Computed values

compound & symmetry & case & theory & remark & result & experimental value \\
\hline
Ge₂Si & I4̄m2 & (100) surface plane, H-capped slab of thickness 4.0 Å & PBE & - & surface formation energy with respect to the bulk and H₂ molecules 0.254 J m-2 & - \\
HfNb2CN2 & P-3m1 & Na substituting for Hf, 1 in 4 & PBE & - & average DOS within approximately ±0.4 eV of the Fermi level 0.277 states/eV per atom & - \\
K2TiF6 & P-3 & neutral K vacancy, 27-atom cell & PBE & - & mean outward displacement of first-shell atoms from the defect site 0.063 angstrom; largest displacement of a host atom 0.256 angstrom & - \\
CuSn4 & - & (110) film, about 8 Å thick, with Al for the outermost Sn & PBEsol & - & nearest-neighbor distance averaged over all atoms 2.621 angstrom; thickness d from the bottommost to the topmost atom 7.102 angstrom; distance from a substituted site to the nearest host atom in the film 2.499 angstrom & - \\
beta-cuprous chloride & - & (112̄0) surface plane, 3.7 Å thick film & PBE+D3(BJ) & - & E_vac − E_CBM 3.12 eV & - \\
YScSi₂O₇ & C2 & - & PBE & - & Hill shear modulus 63.57 GPa; E_Hill 166.2 GPa; formation energy referenced to the C2/m phases of Sc₂Si₂O₇ and Y₂Si₂O₇ 0.180 meV atom⁻¹; Hill-averaged Poisson ratio 0.307; polycrystalline longitudinal sound velocity 7.895 km/s; vt (polycrystal) 4.167 km/s & - \\
RbKBaSr₅ & Amm2 & - & LDA & - & average DOS within approximately ±0.4 eV of the Fermi level 0.949 states/eV per atom; formation energy referenced to the P6̄m2 phases of RbKBa₆ and RbKSr₆ -0.664 meV atom⁻¹ & - \\
Hf₂ZrTaO₈ & Amm2 & neutral oxygen vacancy (site 6 of 6), 24 atoms/cell & PBEsol & doubtful & average DOS within approximately ±0.4 eV of the Fermi level 0.226 states/eV per atom & - \\
indium(III) nitride & - & neutral nitrogen vacancy, 36-atom simulation cell, N-rich chemical potentials & PBEsol & - & defect formation energy 1.57 eV & - \\
Na₆ZnSn₂ & C2/m & (010) surface plane, 8.2 Å thick film & PET-OMat-S (machine-learned potential) & - & surface energy per unit area 0.34 J m-2 & - \\
ScInGa₂O₆ & R3 & - & PBE & - & Debye temperature (elastic) 511.7 K & - \\
FeB-type HfSi & Pnma & - & WC & - & average DOS within approximately ±0.2 eV of the Fermi level 0.212 states/eV per atom & - \\
silicon dioxide & Pna2₁ & (010) surface plane, 10.7 Å thick film & PBE & - & ionization potential 8.09 eV & SiO2 (amorphous): ionisation energy = 9.4 eV \\
Na₂TiO₃ & C2/c & - & PBEsol & - & lattice constant a 5.301 angstrom; lattice constant b 9.185 angstrom; c-axis lattice parameter 10.90 angstrom; mass per unit volume 3.601 g/cm3; nearest-neighbor distance averaged over all atoms 2.070 angstrom; interaxial angle β in the conventional cell 99.67 ° & Na2TiO3 (phase not stated): density = 3.19 g/cm³ \\
Sb₂SeTe₂ & Cm & - & PET-MAD-S 1.6+D3(BJ) (machine-learned potential) & - & Hill shear modulus 17.58 GPa; E_Hill 43.91 GPa; Hill-averaged Poisson ratio 0.248; polycrystalline longitudinal sound velocity 2.918 km/s; vt (polycrystal) 1.688 km/s; Debye temperature (elastic) 177.4 K & - \\
TaInS₂ & P3m1 & oxygen-for-sulfur substitution, site fraction 1/18 & PBEsol & - & lattice constant a 3.254 angstrom; c-axis lattice parameter 8.703 angstrom; avg. dopant–NN distance (3 neighbors) 2.090 angstrom; relative change in volume per atom -1.247 % & - \\
Bi₃SbTe₆ & - & neutral bismuth-on-tellurium antisite defect (site 2 of 6) in a sheet, 20 atoms/cell & PBE+D3 & doubtful: the moment doesn't fit the electron count, so bands are partly filled on this k-mesh & net spin magnetization integrated over the cell 0.752 μ_B; highest spin magnetic moment among all atomic sites 0.196 μ_B & - \\
CoNiGeSi & P2₁/m & (010) surface plane, 8.1 Å thick film & SevenNet-0 (machine-learned potential) & - & surface energy per unit area 1.40 J m-2 & - \\
OsRuAl₄ & C2/m & - & PET-MAD-S 1.6+D3(BJ) (machine-learned potential) & - & lowest Γ-point phonon frequency excluding acoustic modes (imaginary reported as negative) 129.7 cm^-1 & - \\
W2S3Te & Pmn21 & sheet, 2 layers & PBE+D3(BJ) & doubtful & E_vac − E_CBM 5.02 eV & - \\
CoNi₂Al₂ & Imm2 & (010) surface plane, 5.3 Å thick film & PBE & - & surface energy per unit area 1.97 J m-2 & - \\
WMoSi₄ & Pmmn & neutral boron interstitial, 24 atoms/cell & LDA & - & average DOS within approximately ±0.4 eV of the Fermi level 0.237 states/eV per atom & - \\
Ca₄Bi₂S & Fmmm & - & PBEsol & - & atomic volume 31.0 Å3/atom & - \\
Ti₂AlGaO₆ & R3 & - & PBEsol & - & mass per unit volume 4.876 g/cm3; nearest-neighbor distance averaged over all atoms 1.919 angstrom; lattice constant a 5.020 angstrom; c-axis lattice parameter 13.50 angstrom; mean interatomic distance between aluminum and its 6 nearest neighbouring atoms 1.935 angstrom; mean interatomic distance between gallium and its 6 nearest neighbouring atoms 2.032 angstrom & - \\